Computed values

## Ge2MnTi2 (P4/mbm, tetragonal)
r2SCAN meta-GGA results
avg. Bader vol. (Ti): 11.2 Å3
avg. Bader vol. (Mn): 15.1 Å3
avg. Bader vol. (Ge): 20.2 Å3

## PdY4 (I-42d, tetragonal)
r2SCAN meta-GGA results
avg. Bader vol. (Y): 27.7 Å3
avg. Bader vol. (Pd): 40.2 Å3

## YMgSb2 (P4/nmm)
r2SCAN+rVV10 results
avg. Bader vol. (Y): 17.7 Å3
avg. Bader vol. (Mg): 7.1 Å3
avg. Bader vol. (Sb): 38.7 Å3

## Ba2Ga4Ge3Pd (P-4m2, tetragonal)
r2SCAN meta-GGA results
avg. Bader vol. (Ba): 25.9 Å3
avg. Bader vol. (Pd): 23.5 Å3
avg. Bader vol. (Ga): 19.0 Å3
avg. Bader vol. (Ge): 24.3 Å3

## Hf2MgTi (P4/mmm, tetragonal)
r2SCAN meta-GGA results
avg. Bader vol. (Mg): 9.1 Å3
avg. Bader vol. (Hf): 30.5 Å3
avg. Bader vol. (Ti): 14.0 Å3

## RhPd2Al2 (Cmmm)
r2SCAN meta-GGA results
avg. Bader vol. (Rh): 21.2 Å3
avg. Bader vol. (Pd): 20.2 Å3
avg. Bader vol. (Al): 5.1 Å3

## Mn3Pt (P63/mmc, hexagonal)
r2SCAN meta-GGA results
avg. Bader vol. (Mn): 12.1 Å3
avg. Bader vol. (Pt): 21.9 Å3

## As2Hf6Pt (P-62m, hexagonal)
r2SCAN meta-GGA results
avg. Bader vol. (Hf): 16.8 Å3
avg. Bader vol. (Pt): 25.6 Å3
avg. Bader vol. (As): 24.4 Å3